Simulation summary

Within DFT-r2SCAN, stannite Cu₂MnSnS₄ [I4̄2m] is found to have a formation energy of -0.60 eV/atom.
CrAsO₄ [Cmmm] was studied in r2SCAN+U, where its magnetic moment per atom equals 0.00 μB per atom.